Simulation summary

According to transition-state theory on PBE0-D3(BJ) with Lindemann falloff, the gas-phase reaction Hacac → CH3CCC(CH3)O + H2O (Hacac: acetylacetone (enol)) (remark: the same calculation in ωB97M-V missed its lab check on main-group rates) has a log10 of the rate constant in s⁻¹ at 300 °C in 100 Pa of N$_2$ of -20.2.